Compound  System  Theory  Remark  ¹⁷O quadrupolar coupling constant C_Q [MHz]
amorphous InGaZnO4 of low density (4.75 g/cm³)  O atom (bonded to 1 In and 2 Ga; 3.36 Å from the defect) at an O vacancy (charge +2; the missing O was bonded to 2 In and 1 Ga; nearest metals Ga at 1.7 Å, In at 2.5 Å, In at 2.7 Å, Zn at 3.1 Å and In at 3.4 Å)  LAK on r2SCAN geometries  such values missed their lab check; a learned potential made the glass  4.70